DFT results

Q: What does RPBE-D3//r2SCAN+rVV10 give for CF3COOH adsorbed on amorphous Si3N4 with 4.3 NH2 and 4.3 NH per nm² (coverage 0.86 per nm², reacted: split into C2O2F3 (on Si) and H (on N), 1 O-H bond opened) (remark: not checked against measurements; one small patch, and a learned potential made the glass; the surface is metastable, as it has a lower form; other products may be lower)?
A: The energy change on reactive adsorption of the gas-phase molecule (negative if exothermic) is -2.41 eV.

Task: estimate the ωB97M-V//PBE0-D3(BJ) result for the gas-phase reaction Ru(EtCp)(dmpd) + HF → Ru(dmpd)F + EtCpH (dmpd: 2,4-dimethylpentadienyl) (remark: not checked against measurements; the saddle lies below the separated products; the barrier from the reactants' complex may be much higher).
Answer: ΔH^‡ at 298 K for one step, referenced to isolated reactants 138.0 kJ mol⁻¹, Gibbs free energy of activation at 298 K and 1 bar (one step, relative to separated reactants) 180 kJ mol⁻¹, Gibbs free energy of activation at 500 K and 1 bar (one step, relative to separated reactants) 210 kJ mol⁻¹ and Gibbs free energy of activation at 700 K and 1 bar (one step, relative to separated reactants) 240 kJ mol⁻¹

Task: estimate the r2SCAN on HSE06 geometries result for Al on Hf's site next to N on O's site in monoclinic HfO2 (P21/c) (charge +3, spin 1/2, on the O site with 3 Hf at a mean 2.08 Å, about C1 symmetry, nucleus: Hf with 7 O at 2.02 to 2.38 Å, 3.36 Å from the atom with the most spin) (remark: the isotropic part lacks core polarization).
Answer: isotropic component of the ¹⁷⁷Hf hyperfine tensor 6.55 MHz and axial part (A∥ − A_iso)/2 of the ¹⁷⁷Hf hyperfine tensor 0.83 MHz

Task: estimate the PBE0-D3(BJ)/SMD//B3LYP-D4 result for the aqueous oxidation of the Si-H bond of Si(OSiH3)3-H (a cluster model of silicon's native oxide) by H2O2 with H3O⁺ (3 further explicit waters, etchant at 1 mol/L, its parts already together, an alternative to the lowest path found, one-step oxidation) (remark: this method missed its lab check).
Answer: ΔG‡ at 25 °C (maximum rise in G from the reactants or any prior minimum) 120.4 kJ mol⁻¹

Task: estimate the optB88-vdW//r2SCAN+rVV10 result for tetrakis(dimethylamido)hafnium adsorbed on a full inhibitor layer of CF3COOH (bound by CF3COOH + OH* → C2O2F3* + H2O; 3.4 per nm²) on a-SiO2 with an OH site density of 4.1 sites/nm² (simulation cell cross-section 1.45 nm²) (remark: not checked against measurements; one patch of a glass that a learned potential made; the slab has a lower form).
Answer: energy change on adsorption of the intact molecule (negative if bound) -0.82 eV

Q: What does PBEsol give for CaPd2P2 (#139) (remark: not checked against measurements)?
A: The total Fermi surface area, summed over both spins is 23.6 Å⁻², the average carrier speed at the Fermi level is 6.80 ×10⁵ m/s and the density of states at the Fermi level is 0.357 states/(eV atom).

Q: What does rev-vdW-DF2//r2SCAN+rVV10 give for the reaction F(g) → F(surface) on Si(100) slab with F surface coverage of 1.7 atoms per square nanometre, built from the bare p(2×2) surface with buckled dimers (1.18 nm^2 surface supercell) (remark: r2SCAN+rVV10 missed its lab check on metals)?
A: The mean ΔE_rxn from zero up to this coverage is -5.76 eV.

Q: What does r2SCAN give for an In atom (bonded to 5 O; 2.87 Å from the defect) at an O vacancy (charge +2; the missing O was bonded to 2 In and 1 Zn; nearest metals Zn at 2.8 Å, In at 2.9 Å, Zn at 3.2 Å, In at 3.3 Å and Ga at 3.6 Å) in a-InGaZnO4 (low density, 5.53 g/cc) (remark: not checked against measurements; a learned potential made the glass; without the cell's charged background, about 0.2 eV higher per unit of positive charge; with the core hole its sign may differ)?
A: The initial-state In 1s binding energy relative to the average for indium in the defect-free film is 0.10 eV and the initial-state In 1s core-level binding energy shift relative to the same atom in the defect-free structure is 0.18 eV.

Task: estimate the r2SCAN+rVV10 result for tricarbonyl(trimethylenemethane)ruthenium adsorbed on a full inhibitor layer of pentanenitrile (bound by BuCN → C5H8N* + ½ H2; 2.5 per nm²), less one molecule per cell, on bare Ru(0001) (1.57 nm² cell).
Answer: shortest Ru–N distance between the molecule and an inhibitor (Ru in the molecule, N in the inhibitor) 2.13 Å, shortest distance from the molecule's C to the surface's Ru 1.93 Å, precursor Ru height relative to the top of the undisturbed layer (highest heavy atom) -0.5 Å and q_Bader of the adsorbed molecule -0.64 e

Task: estimate the r2SCAN result for BaF2 (#225) (cubic fluorite phase).
Answer: Bader charge of Ba (on the site beside 8 F) 1.71 e and Bader charge of F (on the site beside 4 Ba and 6 F) -0.86 e

Task: estimate the scalar-relativistic r2SCAN result for a pair of neutral As and Kr atoms in vacuum (lowest electronic state found, positive when Kr carries the partial positive charge).
Answer: net electric dipole at a pair distance of 3.5 Å 0.24 D and net electric dipole at a pair distance of 3.75 Å 0.13 D

Q: What does HSE06 on r2SCAN geometries give for a Zn atom (bonded to 4 O; 3.57 Å from the defect) at interstitial H (charge +1; as a hydroxyl; nearest metals Zn at 2.3 Å, Zn at 2.5 Å, Zn at 2.5 Å, In at 2.6 Å and Ga at 2.7 Å) in amorphous InGaZnO_x (In/Ga/Zn molar ratio 1/1/4) (remark: such values missed their lab check; a learned potential made the glass)?
A: The ⁶⁷Zn quadrupolar coupling constant C_Q is 14.8 MHz.

Q: What does PBEsol on rescaled r2SCAN geometries give for a freestanding (111) thin film (t = 3 nm) of Mo (#229) (33-layer slab)?
A: The density of states at the Fermi level is 0.693 states/(eV atom).

Task: estimate the r2SCAN+rVV10 result for Zn on B's site in h-BN (P63/mmc) (remark: the spin is unsure; this charge state isn't settled).
Answer: on-site magnetic moment of Zn in the +1 charge state, integrated over the PAW sphere 0.09 μB

Task: estimate the PBE0-D3(BJ)/SMD//B3LYP-D4 result for H2F3⁻-induced splitting of Si(OSiH3)F2-OSiH3 (SiO2 model cluster) at its Si–O bond under aqueous conditions (3 added explicit waters, c(etchant) = 1 mol/L, along the associative path) (remark: this method missed its lab check).
Answer: fourth transition-state free energy with respect to infinitely separated reactants (silicon–oxygen bond cleavage, 25 °C) 22.9 kJ mol⁻¹ and free energy of the product complex with respect to the isolated reactants at 25 °C -0.1 kJ mol⁻¹

Q: What does binary-encounter-Bethe (BEB) theory on Hartree-Fock orbitals with an ωB97M-V threshold give for gaseous MgCl(NCO) (name: chloro(isocyanato)magnesium) (remark: not checked against measurements)?
A: The maximum total electron-impact ionization cross section is 9.70 Å² and the electron energy at the ionization cross section maximum is 76 eV.